Computed values

With r2SCAN meta-GGA, we obtain for Zr at the Σ7 (0001) twist grain boundary in hcp Ru (substituting for Ru 3.2 Å from the boundary plane, one solute atom per 1.33 nm²) (remark: this method missed its lab check) a solute binding energy relative to a substitutional site in bulk Ru, negative if bound of 0.08 eV.